Compound	Symmetry	Case	Functional	Remark	Result
monoclinic hafnium oxide	P21/c	V_O-Sc_Hf, at the O site with 4 Hf neighbors (average distance 2.20 Å), spin moment 1 μB in the 0 charge state and 0 μB in the -1 charge state, with the 0 charge state in a metastable structure	DD-r²SCAN	-	acceptor ionization energy (0/-1) 4.51 eV; (0/-1) thermodynamic transition level below the conduction band edge 2.07 eV
reaction Co(acac)* + H* → Co* + Hacac* on Co/Si-terminated CoSi2(110)	-	Hacac: acetylacetone (enol), acac: acetylacetonate	rev-vdW-DF2	the saddle is only one stage's, and another may be higher; DFT didn't follow the whole path	stretched Co-C bond length in the TS geometry (bond breaking) 2.09 Å; length of the forming O-H bond in the transition state 1.34 Å; magnitude of the imaginary frequency at the transition state in the rigid-slab approximation 1249 cm^-1; q_Bader(ads) at the TS -1.46 e; zero-point energy correction to the forward activation energy -0.08 eV
amorphous oxide with a metal composition of In:Ga:Zn = 3:1:1	-	O atom (bonded to 3 In and 1 Zn; 3.13 Å from the defect) at an O vacancy (charge 0; the missing O was bonded to 2 In and 1 Ga; nearest metals In at 1.4 Å, Ga at 1.8 Å, In at 2.9 Å, In at 3.3 Å and Zn at 3.5 Å)	HSE06 on r²SCAN geometries	such values missed their lab check; a learned potential made the glass; includes a lasting rearrangement of the glass	nuclear quadrupole coupling constant C_Q of ¹⁷O 2.71 MHz
cation-codoped polar orthorhombic HfO2 containing Ca (6.25% of cation sites) and Nb (12.5% of cation sites)	-	unstressed, a single quasi-random Hf26Nb4Ca2O64 supercell, uniform P reversal in which polar and spacer layers trade places	r2SCAN	the same calculation in r2SCAN+rVV10 missed its lab check; another path to the same state is lower; real films switch at far lower fields	forward intrinsic coercive field (maximum-slope estimate from the switching path) 10.0 MV/cm; intrinsic Ec from the steepest slope of the path (backward) 14.0 MV/cm
C54-type TiSi2(001), clean and reconstructed, after N adsorption at 7.7 nm⁻²	-	reaction NH3(g) → N(surface) + 3/2 H2(g), surface area of 1.57 nm² per cell	r²SCAN+rVV10	not checked against measurements; a rebuilt layer, which a real surface needn't reach	integral reaction energy at this coverage, averaged from zero coverage -0.66 eV
Tl-doped 4H-SiC (P6₃mc, 3.0×10²¹ cm⁻³, 6.25% of C sites substituted)	-	neutral dopants repeated periodically, hexagonal (h) site with 4 Si neighbors, r2SCAN lattice constants of the undoped host, site symmetry 3m	r2SCAN	not checked against measurements; the structure may be peculiar to so small a cell; another form is close in energy, and other methods may prefer it	relative change in lattice parameter c on relaxing the cell 3.592 %; in-plane lattice strain (⊥ c) on relaxing the cell 1.573 %; relative change in lattice parameter per unit dopant concentration 7.43 Å^3; calculated lattice-strain contribution to the doping-induced band gap change -0.099 eV
HF2⁻ attack, with NH4⁺ present, on the B-O bond of the BSG cluster BF2-OSi(OH)3 in water	-	explicit solvation by 3 extra waters, 1 molar etchant in preassociated form, associative channel	r²SCAN-D4/SMD//B3LYP-D4	this method missed its lab check	ΔG of the reactant complex vs. separated reactants (25 °C) 1.6 kJ mol⁻¹; ΔG of the first intermediate (adduct) vs. separated reactants at 25 °C -69.0 kJ mol⁻¹; ΔG‡(TS2, H transfer) measured from the separated reactants at 25 °C -7.5 kJ mol⁻¹; free energy of intermediate 2 (an adduct) with respect to the isolated reactants at 25 °C -34.4 kJ mol⁻¹; relative Gibbs energy of the post-reaction complex (25 °C, separated reactants as zero) -77.1 kJ mol⁻¹
dicobalt hexacarbonyl tert-butylacetylene adsorbed on α-cristobalite SiO2(101) with 4.9 F per nm²	-	coverage 0.61 per nm², intact	r²SCAN+rVV10	-	min. nonbonded d(H···F), H in adsorbate, F in surface 2.42 Å; maximum adsorption-induced Co–C bond length change 0.012 Å
indium gallium oxide (amorphous, 1 In per 5 Ga)	-	O atom (bonded to 2 In and 2 Ga; to 1 In and 2 Ga without the defect; 1.89 Å from the defect) at an O vacancy (charge +2; the missing O was bonded to 1 In and 2 Ga; nearest metals In at 1.9 Å, Ga at 2.0 Å, Ga at 2.6 Å, Ga at 2.7 Å and In at 3.3 Å)	r2SCAN	such values missed their lab check; a learned potential made the glass; includes a lasting rearrangement of the glass	nuclear quadrupole coupling constant C_Q of ¹⁷O 3.06 MHz; electric-field-gradient (EFG) asymmetry η 0.19
ferroelectric Pca2_1 Hf0.5Zr0.5O2(111) film sandwiched between Ru(0001) electrodes under short-circuit conditions	-	6 cation planes thick, ordered alloy, hcp Ru strained to fit the film, abrupt single-domain model, polarization counted from cubic fluorite, with Mo in place of all the outermost cations and 1 O added for each outermost cation at its top interface	PBEsol on r²SCAN+rVV10 geometries	not checked against measurements; rough, as the potential in the film isn't linear	interface-averaged electron Schottky barrier in the up-polarized state minus that in the down-polarized state -0.14 eV
clean (110) face of GaAs	-	reaction H2S(g) → SH* + H* (dissociative adsorption; SH goes to the Ga atom and H to the As atom) at two top atoms that face each other across a trough (bare Ga and bare As), A = 1.35 nm² per surface cell	transition-state theory on ωB97M-V//r²SCAN+rVV10	r2SCAN+rVV10 missed its lab check on barriers	lg(r/s⁻¹) per free surface site, gas → TS, 1 Torr, 400 °C 3.5; lg(r/s⁻¹) per free surface site, gas → TS, 1 Torr, 550 °C 3.2; lg(r/s⁻¹) per free surface site, gas → TS, 1 Torr, 700 °C 3.1; log10 of the rate constant in s⁻¹ from the adsorbed state at 400 °C 9.1; log10 of the rate constant in s⁻¹ from the adsorbed state at 550 °C 9.7; log10 of the rate constant in s⁻¹ from the adsorbed state at 700 °C 10.2
hexagonal La2O3	P-3m1	Co on La's site, net spin 5 μB at charge +1 and 4 μB at charge 0	r2SCAN	this method missed its lab check	(+1/0) thermodynamic transition level above the valence band edge 0.90 eV; donor ionization energy (+1/0) 3.32 eV
amorphous Ga-Zn oxide (Ga:Zn = 1:2)	-	O atom (neighbours Ga at 1.89 Å (which has 5 O), Ga at 1.90 Å (3 O), Zn at 1.95 Å (4 O); 2.78 Å from the defect) at an O vacancy (charge +1; the missing O was bonded to 1 Ga and 2 Zn; nearest metals Ga at 1.6 Å, Zn at 1.9 Å, Zn at 2.1 Å, Ga at 2.9 Å and Zn at 3.4 Å)	r2SCAN	not checked against measurements; a learned potential made the glass; this form is never the stable one in HSE06	¹⁷O isotropic hyperfine coupling constant -59.7 MHz; smallest-magnitude principal component of the oxygen-17 hyperfine interaction -49.8 MHz; intermediate-magnitude principal value of the ¹⁷O hyperfine tensor -50.1 MHz; largest-magnitude principal value of the ¹⁷O hyperfine tensor -79.1 MHz
cubic perovskite strontium titanate	-	Mo_Sr	HSE06	less sure for a partly filled d or f shell; the host's gap is unsure	(+2/+1) thermodynamic transition level above the valence band edge 2.81 eV; (+2/+1) thermodynamic transition level below the conduction band edge 0.52 eV
decomposition of MoOCl4* to MoCl4* + O* over silicon-terminated Mo3Si(110) with preadsorbed molybdenum (17.7 atoms/nm²)	-	in-plane cell area 1.35 nm²	harmonic transition-state theory on rev-vdW-DF2	this method missed its lab check on clean surfaces' barriers; an adsorbed state may be short-lived; it may split as it lands; the saddle has no imaginary mode on a rigid slab; may be too fast, as any rise to the separated fragments isn't counted; a reactant or product has no intact minimum	log10 of the forward rate constant in s⁻¹ at 200 °C 10.8; log10 of the forward rate constant in s⁻¹ at 300 °C 11.1; log10 of the forward rate constant in s⁻¹ at 400 °C 11.3
gallium zinc oxide (amorphous, 2 Ga per 1 Zn)	-	O atom (neighbours Ga at 1.84 Å (which has 5 O), Ga at 1.85 Å (4 O), Ga at 1.86 Å (4 O)), melt-quench model no. 3, without defects, 1 eV smearing, energy calibration from the experimental ZnO peak position	r²SCAN with half a core hole	not checked against measurements; a learned potential made the glass	O K-edge absorption cross section at the 1st of 3 peaks 1.34 Mb; X-ray absorption cross-section σ at the 2nd of 3 O K-edge peaks 1.48 Mb; O K-edge XANES intensity at the top of peak 3 of 3 (as a cross section) 0.43 Mb